DFT results

crystal	theory	remark	ω_max(Γ) [cm-1]
wurtz-stannite Ag₂CdSiS₄	DFT-HSE06	without LO-TO splitting	528